First-principles data

Task: estimate the DFT-LDA result for Zn2SSe (space group Cm) (+0.5% uniaxial strain along [100]).
Answer: CBM effective mass 0.13 m0